AK13 predicts that CaFI (P4/nmm) (remark: doubtful) has a hole effective mass m$_h$* harmonically averaged over directions of 1.105 mₑ.